DFT results

When a defect pair of Mn substituting for Ga and S substituting for N (Mn_Ga–S_N) in wurtzite GaN in P6₃mc (charge 0, spin 5/2, about Cs symmetry, nucleus: Ga with 4 N at 1.91 to 1.96 Å, 3.02 Å from the atom with the most spin, mean of 2 alike) is calculated with PBEsol on HSE06 geometries, the nuclear quadrupole coupling constant (NQCC) of gallium-69 is -7.70 MHz and the Voronoi spin population of the atom is 0.014 electrons.